DFT results

gaseous MoF5 by PBE0-D3(BJ) -> shortest Mo-F distance (centre to ligand) 1.789 Å, longest Mo-F distance (centre to ligand) 1.863 Å, intrinsic atomic orbital charge on the central Mo 2.16 e, Bader charge on the central Mo 2.90 e
gaseous MoF5(OH)⁺, doublet, cation of: pentafluoro(hydroxo)molybdenum by ωB97X-D3(BJ) -> shortest Mo-F distance (center to ligand) 1.753 Å, longest Mo-F distance (center to ligand) 1.786 Å, Mo-O distance 2.276 Å, smallest F-Mo-F angle 88 degrees, largest F-Mo-F angle 161 degrees, smallest F-Mo-O angle 77 degrees
gaseous MoF5(OH)⁻, doublet, anion of: pentafluoro(hydroxo)molybdenum by ωB97X-D3(BJ) -> shortest Mo-F distance (center to ligand) 1.861 Å, longest Mo-F distance (center to ligand) 1.921 Å, Mo-O distance 1.913 Å, smallest F-Mo-F angle 87 degrees, largest F-Mo-F angle 177 degrees, smallest F-Mo-O angle 87 degrees
gaseous MoF5(SMe) by PBE0-D3(BJ) -> shortest Mo-F distance (centre to ligand) 1.827 Å, longest Mo-F distance (centre to ligand) 1.843 Å, Mo-S distance (centre to ligand) 2.316 Å, intrinsic atomic orbital charge on the central Mo 2.07 e, Bader charge on the central Mo 2.97 e
gaseous MoF5(NHMe), name: pentafluoro(methylamido)molybdenum by ωB97X-D3(BJ) -> shortest Mo-F distance (center to ligand) 1.833 Å, longest Mo-F distance (center to ligand) 1.848 Å, Mo-N distance 1.902 Å, smallest F-Mo-F angle 84 degrees, largest F-Mo-F angle 166 degrees, smallest F-Mo-N angle 81 degrees
gaseous MoF5(NHtBu)⁻, doublet, anion of: (tert-butylamido)pentafluoromolybdenum by ωB97X-D3(BJ) -> shortest Mo-F distance (center to ligand) 1.877 Å, longest Mo-F distance (center to ligand) 1.949 Å, Mo-N distance 1.932 Å, smallest F-Mo-F angle 86 degrees, largest F-Mo-F angle 177 degrees, smallest F-Mo-N angle 85 degrees
gaseous MoF6⁻, doublet, anion of: molybdenum hexafluoride by ωB97X-D3(BJ) -> shortest Mo-F distance (center to ligand) 1.850 Å, longest Mo-F distance (center to ligand) 1.901 Å, smallest F-Mo-F angle 90 degrees, largest F-Mo-F angle 180 degrees